Calculated properties

## monoclinic Hf1 O4 W1 (No. 14)
r²SCAN results
mean atomic volume: 11.3 Å3/atom

## tetragonal Al1 S3 Ti1 (No. 141)
r2SCAN+U+rVV10 results
magnetic moment: 0.00 μB/atom

## monoclinic Fe1 Na2 O6 Os1 (No. 14)
r2SCAN+U results
formation energy per atom: -1.59 eV per atom

## triclinic La1 Nb1 Se4 (No. 2)
r2SCAN+rVV10 results
mean atomic volume: 26.1 Å3/atom